{"formula": "SiCl3 + SiCl3 dissociation channel of the isolated Si2Cl6 molecule", "xc": "B2GP-PLYP-D3(BJ)//ωB97X-D3(BJ)", "remark": "not checked against measurements", "dissociation energy at 0 K [eV]": 3.30}
{"formula": "dissociation of TaHF4 into TaHF3 and F in the gas phase", "xc": "r2SCAN-D4//ωB97X-D3(BJ)", "remark": "not checked against measurements", "dissociation energy at 0 K [eV]": 6.17}
{"formula": "the gas-phase dissociation NiCp(allyl) → NiCp + allyl", "xc": "B2GP-PLYP-D3(BJ)//ωB97X-D3(BJ)", "remark": "not checked against measurements", "dissociation energy at 0 K [eV]": 3.36}
{"formula": "gas-phase dissociation InMe(SMe) → In(SMe) + CH3", "xc": "PBE0-D3(BJ)//ωB97X-D3(BJ)", "remark": "not checked against measurements", "dissociation energy at 0 K [eV]": 0.90}
{"formula": "the gas-phase dissociation SnH3(CF3) → SnH3 + CF3", "xc": "CCSD(T)//ωB97X-D3(BJ)", "remark": "not checked against measurements", "dissociation energy at 0 K [eV]": 2.88}
{"formula": "the gas-phase dissociation SiCpF3 → SiF3 + Cp", "xc": "B2GP-PLYP-D3(BJ)//ωB97X-D3(BJ)", "remark": "not checked against measurements", "dissociation energy at 0 K [eV]": 3.48}
{"formula": "the gas-phase dissociation AlMe(hfac) → Al(hfac) + CH3", "case": "hfac: hexafluoroacetylacetonato", "xc": "r2SCAN-D4//ωB97X-D3(BJ)", "remark": "not checked against measurements", "dissociation energy at 0 K [eV]": 3.11}
{"formula": "the gas-phase dissociation CrBr2 → CrBr + Br", "xc": "B2GP-PLYP-D3(BJ)//ωB97X-D3(BJ)", "remark": "not checked against measurements", "dissociation energy at 0 K [eV]": 3.11}
{"formula": "dissociation of LaHCl2 into LaCl2 and H in the gas phase", "xc": "ωB97M-V//ωB97X-D3(BJ)", "remark": "not checked against measurements", "dissociation energy at 0 K [eV]": 3.00}
{"formula": "the gas-phase dissociation NEtMe → CH3CH2NCH2 + H", "case": "parent molecule: ethylmethylaminyl radical", "xc": "ωB97M-V//ωB97X-D3(BJ)", "remark": "not checked against measurements", "dissociation energy at 0 K [eV]": 1.47}
{"formula": "LuH → Lu + H (gas phase)", "xc": "B2GP-PLYP-D3(BJ)//ωB97X-D3(BJ)", "remark": "not checked against measurements; includes a large, rough spin-orbit shift; an atom's spin-orbit lowering may be too small", "dissociation energy at 0 K [eV]": 3.07}
{"formula": "unimolecular gas-phase decomposition of Sn(CF3) to Sn + CF3", "xc": "r2SCAN-D4//ωB97X-D3(BJ)", "remark": "not checked against measurements; an atom's spin-orbit lowering may be too small", "dissociation energy at 0 K [eV]": 2.16}